With DFT (r2SCAN), we obtain for a Zn atom (bonded to 4 O at 1.97 to 2.02 Å) in amorphous InGaZnO4 of low density (4.75 g/cm³) (defect-free, quenched sample 5) (remark: such values missed their lab check; a learned potential made the glass) a quadrupole coupling C_Q of ⁶⁷Zn of 29.4 MHz and a field-gradient asymmetry η of 0.05.